First-principles data

Crystal & Space group & Case & Method & Remark & Result \\
\hline
free-standing (110) film of 11 cation layers cut from zinc blende (F-43m) GaN & - & clean slab, indexed to a 4.5 × 4.5 × 4.5 Å bulk cell & r²SCAN on r²SCAN+rVV10 geometries & not checked against measurements & surface energy σ (mean of both faces) 2.03 J/m2; energy relative to bulk wurtzite (P63mc) 343.6 meV per cation; energy of the crystal that it was cut from relative to the bulk wurtzite (P63mc) phase 13.8 meV per cation; absolute vacuum-level difference between the two surfaces 0.00 eV \\
a free-standing (101) film of 8 cation layers cut from polar orthorhombic (Pca21) HfO2 & - & polar axis c, at +1.5% biaxial strain, with 1 × (OH⁻ added on the positive face and H⁺ added on the negative face) per 37 Å² cell & HSE06 on r²SCAN+rVV10 geometries & not checked against measurements & surface energy σ (mean of both faces, relative to the equally strained crystal and free H2O at 0 K) 1.24 J/m2; energy relative to the bulk monoclinic (P21/c) phase without strain and free H2O at 0 K 449.9 meV per cation; bulk energy change from the unstrained monoclinic (P21/c) phase to the parent crystal at the slab's strain 88.0 meV per cation; ΔE per surface charge pair added by H$_2$O uptake, vs. the bare slab (negative if favorable) -2.798 eV \\
slab model of the orthorhombic Pca21 ZrO$_2$ (110) surface (free-standing, 8 cation layers) & - & P ∥ c, 5 H$_2$O(ads) per face, 37 Å² cell & r²SCAN on r²SCAN+rVV10 geometries & the same calculation in r2SCAN+rVV10 missed its lab check & surface energy σ (mean of both faces, relative to the crystal and free H2O at 0 K) -0.89 J/m2; ΔE$_{ads}$ per H$_2$O vs. the bare slab (exothermic if negative) -1.182 eV \\
(10-10) niobium disilicide surface & P6$_4$22, #181 & outer planes as cut: Nb2/Si/Si2/Nb at depths of 0.0/0.8/1.4/2.1 Å & optB88-vdW//rev-vdW-DF2 & not checked against measurements & surface energy σ (at mid-range chemical potentials) 3.00 J/m2 \\
a free-standing (110) film of 9 cation layers cut from rock salt (Fm-3m) AlN & - & bare & r²SCAN on r²SCAN+rVV10 geometries & not checked against measurements & surface energy σ (mean of both faces) 3.55 J/m2; energy relative to bulk wurtzite (P63mc) 896.9 meV per cation; energy of the crystal that it was cut from relative to the bulk wurtzite (P63mc) phase 331.0 meV per cation; absolute vacuum-level difference between the two surfaces 0.02 eV \\
(101) Rh$_2$Si surface & Pnma, #62 & outer planes as cut: Si/Rh/Rh/Rh at depths of 0.0/0.2/0.5/0.7 Å, number 2 by rising energy of 2 such terminations, which differ deeper down, axes: 5.5 × 3.9 × 7.4 Å & RPBE//rev-vdW-DF2 & not checked against measurements & surface energy σ 1.88 J/m2 \\
substrate-free Hf$_{0.5}$Zr$_{0.5}$O$_2$ film 6 cation layers thick, cut parallel to the (010) plane of the non-polar Pbcn crystal & - & Miller indices referred to a 4.9 × 5.7 × 5.2 Å cell, alternating Hf and Zr planes, 2 H$_2$O adsorbed per 26 Å² cell on each surface & LDA on r²SCAN+rVV10 geometries & the same calculation in r2SCAN+rVV10 missed its lab check; it may have no barrier to the lower form; only metastable & surface energy σ (mean of both faces, relative to the crystal and free H2O at 0 K) -0.46 J/m2; ΔE$_{ads}$ per H$_2$O vs. the bare slab (exothermic if negative) -1.596 eV \\
6-cation-layer rutile (P42/mnm) TiO$_2$(100) slab in vacuum & - & 2×2 supercell, 1 NH$_3$ adsorbed on each surface per 54 Å² cell & r²SCAN+rVV10 & not checked against measurements & surface energy σ (mean of both faces, relative to the crystal and free NH3 at 0 K) 0.73 J/m2 \\
(210) ruthenium aluminide surface & Pm-3m, #221 & outer planes as cut: Ru/Al/Ru/Al at depths of 0.0/0.7/1.3/2.0 Å & rev-vdW-DF2 & not checked against measurements & surface energy σ (at mid-range chemical potentials) 3.21 J/m2; surface energy σ (Al-poor limit) 3.13 J/m2; surface energy σ (Al-rich limit) 3.30 J/m2 \\
(401) nickel monoaluminide surface & Pm-3m, #221 & miscut from aluminum-terminated (100), not reconstructed, energetically preferred edge in PBEsol at the middle of the chemical potential range, most undercoordinated atom Al with 8 neighbors, 0.5 Al atoms per period short of the bulk-plus-terrace count & PBEsol & not checked against measurements & surface energy σ (chemical potentials midway between the pure elements' limits) 2.12 J/m2 \\
VSi2 & P6222 & (11-22) surface, outer planes as cut: VSi2/VSi2/VSi/Si at depths of 0.0/0.3/0.6/0.7 Å & rev-vdW-DF2 & not checked against measurements & surface energy σ 2.35 J/m2 \\
C2/m β-Ga$_2$O$_3$ as a free-standing (100) film of 6 cation layers & - & 2×1 slab supercell, top and bottom each binding 2 HF per 35 Å² cell, (hkl) in the 12.2 × 3.0 × 5.8 Å setting & one-shot HSE06 on r²SCAN+rVV10 orbitals and geometries & not checked against measurements & surface energy σ (mean of both faces, relative to the crystal and free HF at 0 K) -0.25 J/m2; energy relative to the bulk β (C2/m) phase and free HF at 0 K -46.8 meV per cation; ΔE$_{ads}$ per HF vs. the bare slab (exothermic if negative) -0.874 eV \\